Compound, Space group, measured, Theory, Result
trigonal LiMnAlF6, "P-31c, no. 163", LiMnAlF6 (trigonal): density 3.45 g/cm³ (X-ray density), r²SCAN+rVV10, density 3.60 g/cm³; energy above competing phases -18 meV/atom; cohesive energy 5.01 eV/atom
hexagonal Ti5MoN6, "P63/mmc, no. 194", -, r2SCAN, density 6.07 g/cm³; energy above competing phases 60 meV/atom; cohesive energy 6.46 eV/atom; states at Fermi level 0.48 per eV per atom
Rb2W2O7, C2/c, -, r2SCAN, density 5.00 g/cm³; energy above competing phases 67 meV/atom; cohesive energy 5.71 eV/atom
hexagonal tricopper germanide, "P63/mmc, no. 194", -, r2SCAN, density 8.83 g/cm³; energy above competing phases 19 meV/atom; cohesive energy 3.87 eV/atom; states at Fermi level 0.25 per eV per atom